DFT (r2SCAN) predicts that an In atom (bonded to 5 O and 1 H; to 6 O without the defect; 2.28 Å from the defect) at an O vacancy holding one H (charge +1; as H on metal; the missing O was bonded to 1 In, 2 Ga and 1 Zn; nearest metals Ga at 1.8 Å, Zn at 2.1 Å, In at 2.3 Å, Ga at 2.3 Å and Ga at 3.4 Å) in InGaZnO4 (amorphous) (remark: not checked against measurements; a learned potential made the glass; without the cell's charged background, about 0.2 eV higher per unit of positive charge; with the core hole its sign may differ) has an initial-state chemical shift of the In 1s binding energy from its mean in the defect-free film of 0.41 eV and an In 1s binding energy shift without final-state effects, relative to the same atom in the absence of the defect of 0.39 eV.